Calculated properties

When the (001) surface plane of HT-clinoenstatite magnesium metasilicate (film 4.9 angstroms in thickness) is calculated with DFT-PBEsol, the ionization energy is 5.79 eV.